Calculated properties

## HfZr2N [Cmc21]
rev-vdW-DF2 results
calculated energy band gap: 0.00 eV

## ScHf6N8 [Fm-3m], neutral Sc-on-Hf antisite, 30-atom cell
r²SCAN results
D(E) averaged from about 0.4 eV below to about 0.4 eV above E$_{F}$: 0.141 states/eV per atom

## Fe$_{3}$Co$_{3}$PdNi$_{9}$ [Pm, #6], neutral Co vacancy defect ($\mathrm{Vac_{Co}}$) (next to 1 Co, 2 Fe, 7 Ni and 2 Pd), 32-atom host supercell
PBEsol results
D(E) averaged from about 0.4 eV below to about 0.4 eV above E$_{F}$: 1.047 states/eV per atom
DOS spin polarization near E$_{F}$: -52.87 %
total magnetic moment per cell: 36.28 μB
highest spin magnetic moment among all atomic sites: 2.794 μB

## Li$_{3}$ClI$_{2}$ (100) surface [Imm2, #44], d$_{slab}$ = 8.6 Å
revTPSS results
EA: 1.74 eV

## RbCaVCl$_{6}$ [P312, #149], neutral vanadium self-interstitial, 27-atom host supercell
HLE17 results
total magnetic moment per cell: 11 μB
highest spin magnetic moment among all atomic sites: 2.794 μB

## SrCa$_{5}$O$_{6}$ [C2/m, #12]
SevenNet-l3i5+D3(BJ) (machine-learned potential) results
bulk elastic modulus: 105 GPa

## MnNi5Zn6 [Immm], (001) surface, 5.6 Å film
HSE06 results
D(E) averaged from about 0.2 eV below to about 0.2 eV above E$_{F}$: 0.295 states/eV per atom
DOS spin polarization near E$_{F}$: -20.00 %
highest spin magnetic moment among all atomic sites: 4.057 μB

## Ca$_{2}$AlSi (010) surface [Amm2, #38], d$_{slab}$ = 6.6 Å
HISS results
remark: doubtful: it includes the strain energy of another functional's geometry
γ$_{surf}$: 0.94 J/m^2